Task: estimate the r²SCAN-D4//ωB97X-D3(BJ) result for the gas-phase reaction SiCl4 + (CH3)2NNH2 → SiCl3NHN(CH3)2 + HCl.
Answer: reaction enthalpy at 298 K 9.6 kJ/mol

Q: What does r²SCAN with half a core hole give for an O atom (neighbours Zn at 2.00 Å (which has 5 O), In at 2.09 Å (6 O), In at 2.12 Å (6 O); 2.66 Å from the defect) at an O vacancy (charge +2; the missing O was bonded to 4 In; nearest metals In at 2.0 Å, In at 2.5 Å, In at 2.9 Å, In at 3.0 Å and Zn at 3.2 Å) in amorphous In-Zn oxide (In:Zn = 5:1) (remark: such values missed their lab check; a learned potential made the glass; includes a lasting rearrangement of the glass)?
A: The shift of the onset of the O K-edge absorption (relative to the same atom without the defect) is -0.37 eV and the shift of the centroid of the O K-edge absorption (relative to the same atom without the defect) is -0.09 eV.